DFT results

Cu₂Ga₉Y₃ (No. 71), temperature: 300 by PET-OMAD, anharmonic (SCPH), on a structure that the potential relaxed and DFT didn't → static frequency of the softest supercell mode at room temperature from SCPH with an MLIP 28 cm⁻¹, static frequency of the softest cell-doubling mode at room temperature (SCPH, machine-learned potential) 43 cm⁻¹, anharmonicity measure σ including zero-point motion at room temperature from SCPH with a machine-learned potential 0.25, F_vib(300 K, SCPH, MLIP) -35.3 meV per atom, SCPH stabilisation temperature with a machine-learned force field 0.0 K, anharmonicity measure σ^A at room temperature without zero-point motion (SCPH, machine-learned potential) 0.25